Computed values

| crystal | symmetry | functional | bulk elastic modulus [GPa] |
|---|---|---|---|
| Co2NiPdZr8 | P422 | EAM (force field) | 127 |